Calculations on PdKH2 (Cmcm) with r2SCAN yield a volume of 18.5 Å^3/atom.